Calculated properties

## NbIrAl2 in P4/mmm
r²SCAN results
reflectance (450 nm): 51 %
reflectance (550 nm): 50 %
reflectance (633 nm): 53 %
reflectance (650 nm): 53 %